First-principles data

* PbZnTe2 in P63mc, sheet, 3 layers: PBE+D3(BJ) calculated E_g^dir 1.102 eV
* Te5Se in C2, (100) surface, 11.8 Å film: HSE06 calculated E_g^dir 1.179 eV
* Sc4AlInN6 in C2/m: HSEsol calculated E_g^dir 2.779 eV
* zinc dichloride in R-3m, two-dimensional (2D) nanosheet, layer count 1: HSE06@PBE calculated E_g^dir 6.060 eV